DFT results

At the r2SCAN level, Ga3Ni5Ce (#63) shows a density ρ of 8.02 g/cc, an E_hull (compound itself excluded from the hull) of 67 meV per atom, a cohesive energy of the solid of 4.36 eV atom⁻¹ and a density of states at the Fermi level of 0.62 per eV per atom. At the HSE06 level, Mg2CuBSe4 (#7) shows a calculated direct band gap of 2.81 eV. At the r2SCAN level, TiWFe2B2 (P-62m) (no spin) shows an E_form of -0.4 eV atom⁻¹. According to r²SCAN+rVV10, K2GeO2F2 (#139) has a density ρ of 3.98 g/cc, an E_hull (compound itself excluded from the hull) of 129 meV per atom and a cohesive energy of the solid of 4.29 eV atom⁻¹. According to r2SCAN, CsRbO2 (C2221) has a density ρ of 4.29 g/cc, an E_hull (compound itself excluded from the hull) of 14 meV per atom and a cohesive energy of the solid of 2.90 eV atom⁻¹. At the r²SCANh level, Li3NbS4 (I-42m) shows an E_form of -1.4 eV atom⁻¹. At the r²SCAN+rVV10 level, BiAuK2Cs2 (#31) shows a bulk elastic modulus of 12 GPa. According to r²SCAN+rVV10, Ga2Zn3K4Sb3 (#187) has a total magnetic moment per atom of 0.0 Bohr magnetons per atom. According to r²SCAN+U, Co2Na4Ge3O10 (#12) has a density ρ of 4.80 g/cc and an E_hull (compound itself excluded from the hull) of 34 meV per atom. At the r²SCAN+U level, MnAg3O4 (#218) shows a volume of 14 A^3/atom. At the PBE level, BaB2O3F2 (#185) shows a calculated E_g of 6.7 eV. According to PBEsol+DMFT at 600 K with a fixed double counting, paramagnetic, Ti2CsOTe2 (#123) has a paramagnetic DMFT band gap of 0.0 eV, a DMFT mass enhancement of 1.7, a DMFT electronic specific heat coefficient per formula unit of 11.6 mJ/(mol K²), a maximum root-mean-square z component of the instantaneous local moment in DMFT of 1.59 μB and a largest long-lived local moment of the paramagnet along a single axis from dynamical mean-field theory of 0.5 μB. At the r2SCAN level, Zr5PbTe3Se (#156) shows a density ρ of 7.95 g/cc, an E_hull (compound itself excluded from the hull) of 79 meV per atom, a cohesive energy of the solid of 4.99 eV atom⁻¹ and a density of states at the Fermi level of 0.40 per eV per atom. At the a fit to the RPA's screening (on r²SCAN's bands) level, ordered TlBr0.25Cl0.75 (#229) shows an inverse screening length of 1.21 Å⁻¹. According to r2SCAN, TiNa2F6 (#162) has an E_form of -3.5 eV atom⁻¹. According to DD-r²SCANH with spin-orbit coupling, Sr2CaBr6 (R-3) has a DD-r²SCANH direct–fundamental gap difference E_g,dir − E_g of 0.00 eV.